F-43m BAs containing 5.7×10²⁰ cm⁻³ of Si_As defects (1.56% of As sites), neutral dopants in a periodic supercell, undoped r2SCAN lattice parameters, without SOC
functional: DFT (r2SCAN)
remark: not checked against measurements
ε$_v$ − ε$_F$: 0.246 eV
depth of the Fermi level below the CBM: 1.572 eV